Computed values

Formula & Theory & Remark & Adsorption energy of the atom from vacuum, after it has incorporated into or reconstructed the surface [eV] \\
\hline
a single W adatom on Cu(100) with a quarter monolayer of S & r²SCAN+rVV10 & this method missed its lab check on metal adatoms; the added element's arrangement is assumed; one such structure, met by chance & -5.185 \\